First-principles data

ZrGe (Pnma) was studied in r²SCAN, where its lightness in the CIE L*a*b* color space equals 74, its CIELAB a* equals 1, its CIELAB yellow-blue coordinate b* equals 3 and its chroma C* equals 3. PdPt₂Ag₆ (C2/m) was studied in r²SCAN, where its lightness in the CIE L*a*b* color space equals 80, its CIELAB a* equals -1, its CIELAB yellow-blue coordinate b* equals 1 and its chroma C* equals 1. Within r²SCAN, Y₅AgAl₂ (I4/mcm) is found to have a lightness in the CIE L*a*b* color space of 79, a CIELAB a* of 5, a CIELAB yellow-blue coordinate b* of 14 and a chroma C* of 15. CaCr₄O₈ (R3̄m) was studied in r2SCAN+U, where its lightness in the CIE L*a*b* color space equals 37, its CIELAB a* equals 3, its CIELAB yellow-blue coordinate b* equals -8 and its chroma C* equals 9.